DFT results

Compound & Symmetry & System & Method & Calculated electronic band gap [eV] \\
\hline
hexagonal Fe$_3$GaSi$_2$ & P6/mmm & ε$_{biax}$ = +1.6% in the (0001) plane, all other strains zero & TM & 0.0 \\
K3Ag3P2 & R-3m & - & HSE06 & 1.8 \\
tetragonal SrIn$_2$ & P4/nmm & - & HSE06 & 0.0 \\
trigonal CaTlSbBr$_6$ & P312 & - & ωB97X & 7.3 \\